First-principles data

1. single Ca atom on freestanding GaSe monolayer with one Se vacancy in the top Se layer: rev-vdW-DF2 on r2SCAN+rVV10 geometries (remark: not checked against measurements; from below, a trap on the path costs more to leave) Eb(top→bottom) through the sheet, referenced to the landing site 0.82 eV, permeation barrier through the sheet from the lower side, relative to the adsorption site where the atom lands 0.67 eV